Simulation summary

Crystal & Symmetry & System & measured & Functional & Remark & Result \\
\hline
ordered Sn$_{0.25}$Si$_{0.75}$ & P3m1, No. 156 & (11$\bar{2}$0)-oriented surface, film thickness: 6.0 Å, termination: H & - & LAK & - & computed band gap 2.58 eV \\
ordered In$_{0.5}$Ga$_{0.5}$S$_{0.5}$Se$_{0.5}$ & R3m, No. 160 & 2D form, 2-layer & - & PBE+D3(BJ) & doubtful & directionally averaged hole effective mass (harmonic mean) 2.917 m_0 \\
WSSe & R3m, No. 160 & 2D form, 1-layer-thick film & - & optB86b-vdW & - & directionally averaged hole effective mass (harmonic mean) 0.472 m_0 \\
NiPdSi$_2$ & Pmn2$_1$, No. 31 & neutral N$_{\mathrm{i}}$, 32-atom supercell & - & PBEsol & - & density of electronic states g(E) within roughly 0.4 eV on either side of the Fermi level 0.270 states/eV per atom \\
Al$_2$W & Cmmm, No. 65 & - & - & PBE & - & computed band gap 0.00 eV \\
PtSnS$_2$Se$_2$ & P3m1, No. 156 & Bi$_{\mathrm{Pt}}$ (site 2 of 2), Bi doping level: 25% & - & LDA & doubtful & net μ$_{spin}$ per cell 0.256 μB; highest spin magnetic moment among all atomic sites 0.118 μB \\
CuMgAs & P4/nmm, No. 129 & - & - & PBE & - & density of electronic states g(E) within roughly 0.2 eV on either side of the Fermi level 0.062 states/eV per atom \\
lanthanum yttrium sulfide & P3m1, No. 156 & (11$\bar{2}$0)-oriented surface, 9.0 Å thick film & - & HSE06@PBE & - & ionization energy 5.45 eV \\
Ni$_{12}$Fe$_3$Mn & P4/mmm, No. 123 & - & - & LDA & - & net μ$_{spin}$ per cell 18.6 μB; highest spin magnetic moment among all atomic sites 3.070 μB \\
ordered InTe$_{0.125}$Se$_{0.125}$S$_{0.75}$ & Cm, No. 8 & - & - & r2SCAN+D3(BJ)-ATM & - & directionally averaged hole effective mass (harmonic mean) 0.887 m_0 \\
Co$_3$W & Pmmm, No. 47 & - & - & PBEsol & - & net magnetic moment μ 0.53 μB/atom \\
CoCuSi2 & - & (010) film, about 12 Å thick (on the ordered crystal's own axes), with Pd for the outermost Cu & - & LDA & - & E$_{vac}$ − E$_F$ 4.58 eV \\
Ga3AlSb4 & P3m1 & Ge substituting for Sb (site 1 of 4), 1 in 16 & - & r2SCAN & - & substitutional energy 0.64 eV \\
B$_2$NAs & P3m1, No. 156 & - & - & PBE & - & volume 9.9 Å³/atom \\
Sn$_2$CuAu & P$\bar{3}$m1, No. 164 & (10$\bar{1}$0)-oriented surface, 11.0 Å thick film & - & PBEsol & - & nearest-neighbor distance averaged over all atoms 2.642 Å; geometric slab thickness excluding atomic radii 9.399 Å; minimum nearest-neighbour distance 2.612 Å \\
InSbTe2Se & - & sheet & - & PBE & - & ΔE$_{mix}$ vs. isostructural 2D InSbTe$_3$ and 2D InSbSe$_3$ 21.70 meV/atom \\
zincblende aluminum monophosphide & - & (110)-oriented surface, 9.7 Å thick film & - & LDA & - & electron affinity (EA) 4.90 eV \\
ordered In$_{0.5}$Ga$_{0.5}$P & P3m1, No. 156 & (11$\bar{2}$0)-oriented surface, 8.1 Å thick film & bulk In0.5Ga0.5P (phase not stated): band gap = 1.86 eV (lattice-matched to GaAs; varies with ordering) & HSE06@PBE & - & computed band gap 2.33 eV \\
Mg2PdZn & P4/mmm & (110) surface, 4.5 Å film & - & PBEsol & - & nearest-neighbor distance averaged over all atoms 2.698 Å; geometric slab thickness excluding atomic radii 2.599 Å; minimum nearest-neighbour distance 2.669 Å \\
rutile chromium(IV) oxide & - & (100)-oriented surface, 4.4 Å thick film & - & PBEsol & - & E$_{vac}$ − E$_F$ 5.74 eV \\
ordered W$_{0.5}$Mo$_{0.5}$S$_2$ & C2/m, No. 12 & - & - & MACE-MPA-0+D3(BJ) (machine-learned potential) & - & volume 18.0 Å³/atom \\
quartz (silicon(IV) oxide) & P3$_1$21, No. 152 & (0001)-oriented surface, 9.2 Å thick film & SiO2 (quartz, P3121): mean surface energy = 0.78 J/m² (powder) & PBE & - & surface energy per unit area 2.17 J/m^2 \\
alpha-quartz germanium(IV) oxide & P3$_2$21, No. 154 & - & band gap = 6.6 eV (hexagonal, quartz type) & PBE+D3(BJ) & - & computed E$_g$ (direct) 3.291 eV \\
SnSi2Ge3 & I-4m2 & neutral Si interstitial, 54-atom cell, from the pure elements & - & SevenNet-0 (machine-learned potential) & - & formation enthalpy 1.86 eV \\